We ran MACE-MPA-0 (machine-learned potential) on Bi1 Li2 O6 V1 (P4/m) and found that its bulk modulus is 118 GPa.

We ran DFT-PBE on GaAl3AsSb3 (Cm) and found that its volume is 29 Å³/atom.

When Li2SrSiO4 (P3121) is calculated with revTPSS (remark: doubtful: it includes the strain energy of another functional's geometry), the energy of formation is -2.7 eV/atom.

When InAlAsP (Pmm2) is calculated with DFT-PBE, the mean electron mass is 0.09 m_e.

When O6 Pb1 Sr1 Zr2 (P4/mmm) is calculated with optB88-vdW, the calculated smallest direct gap is 3.133 eV.

We ran rSCAN on Mn3Sn (I4/mmm) and found that its net moment is 0.3 μB/atom.

When BaCaMg4P4 (P2/m) (+3% biaxial strain in the (100) plane, other dimensions held) is calculated with MACE-MPA-0 (machine-learned potential), the energy relative to the unstrained cell is 18.83 meV/atom and the mean in-plane stress, positive in tension is 3.992 GPa.

When In5ScN6 (P31m) is calculated with DFT (r2SCAN), the elastic Debye temperature is 390.7 K.

We ran DFT-PBEsol on ordered ScIn0.5Ga0.5O3 (P-6m2) (at 3 GPa) and found that its change in volume is -1.610 %.

When Pt1 S4 V1 (P2/m) is calculated with rev-vdW-DF2, the volume is 18 Å³/atom.

When Ag1 Cu2 Sn1 (P-6m2) is calculated with WC, the density of states within about 0.2 eV of the Fermi level is 0.416 states/eV per atom and the mean Fermi velocity is 9.337 10⁵ m/s.

When YGe2SbSe5 (P3m1) is calculated with hybrid DFT (HSE06), the calculated band gap is 1.0 eV.

We ran DFT-PBEsol on LaCu2Si2 (I4/mmm) (+4.5% uniaxial strain along [110]) and found that its density of states within about 0.2 eV of the Fermi level is 0.289 states/eV per atom and its energy relative to the unstrained cell is 13.26 meV/atom.

We ran DFT (r2SCAN) on CrVO4-type PVO4 and found that its net moment is 0.3 μB/atom.

We ran MACE-MPA-0 (machine-learned potential) on ordered Ta0.5Nb0.5RuCo (Imm2) and found that its lowest optical phonon at the zone centre (negative if imaginary) is -42.40 cm⁻¹.

We ran DFT (LDA) on TiVAl2 (P4/mmm) and found that its density of states within about 0.2 eV of the Fermi level is 0.781 states/eV per atom and its mean Fermi velocity is 3.650 10⁵ m/s.

When an isolated sheet of Al2 B1 N3 (strained +1% along both in-plane axes) is calculated with PBE+D3 (remark: without LO-TO splitting), the top optical phonon is 1078 cm-1.

We ran DFT-PBEsol on O5 Ti1 W1 (I4mm) (remark: doubtful) and found that its mean electron mass is 0.37 m_e.

When C1 O6 Sn2 (C222) is calculated with mBJ, the mean electron mass is 0.52 m_e.

When Al1 As2 B1 (R3m) is calculated with optB88-vdW, the elastic constant C33 is 213.1 GPa, the elastic constant C44 is 51.07 GPa, the Poisson's ratio (Hill average) is 0.218, the Vickers hardness (empirical estimate) is 8.704 GPa, the longitudinal speed of sound in a polycrystal is 6.250 km/s and the transverse speed of sound in a polycrystal is 3.754 km/s.

As measured, GaP (F-43m) has a smallest direct gap of 2.8 eV (zincblende, Γ15v to Γ1c). We ran rSCAN on zinc-blende gallium phosphide and found that its calculated smallest direct gap is 2.252 eV.

We ran RPBE on Ba3C (P63/mcm) (-1% biaxial strain in the (0001) plane) and found that its calculated band gap is 0.0 eV.

We ran r²SCAN+rVV10 on In1 Li1 Mg6 O8 (P4/mmm) (remark: doubtful) and found that its hole mass (harmonic mean over directions) is 1.504 m_e.

We ran PW91 on Co5 Fe2 Ni1 (P4/mmm) (remark: doubtful: it includes the strain energy of another functional's geometry) and found that its energy of formation is 0.0 eV/atom.

We ran DFT (r2SCAN) on ScLuAl2O6 (P21/c) and found that its lattice constant a is 8.311 Å, its lattice constant b is 5.165 Å, its lattice constant c is 5.185 Å, its density is 5.527 g/cm³, its mean distance to the nearest neighbour is 1.843 Å and its β of the conventional cell is 92.98 °.

We ran PET-OMat-S (machine-learned potential) on Zr2Nb2WC5 (R-3m) and found that its lowest optical phonon at the zone centre (negative if imaginary) is 59.52 cm⁻¹.

When CdZn2S2Se (P3m1) (on the lattice of MgZn2S2Se) is calculated with DFT-PBEsol (remark: without LO-TO splitting), the top optical phonon is 348 cm-1.

When Al2 C1 Ge1 Mg1 (P3m1) is calculated with DFT (LDA), the energy of formation is 0.2 eV/atom.

When awaruite (Ni3Fe) (+1% strain applied along the [001] axis) is calculated with r²SCAN+rVV10, the calculated band gap is 0.0 eV.

We ran MACE-MPA-0 (machine-learned potential) on C2 Mg1 Nb1 (P4/mmm) and found that its bulk modulus is 208 GPa.

When Pb3 Si7 (R3m) is calculated with PET-MAD-S 1.6 (machine-learned potential) (remark: without LO-TO splitting), the top optical phonon is 474 cm-1.

When Fe1 Pd1 (Pm-3m) (in the CoFe lattice) is calculated with DFT-PBEsol, the mean distance to the nearest neighbour is 2.424 Å and the mean distance from the Pd site to its 8 nearest neighbours is 2.424 Å.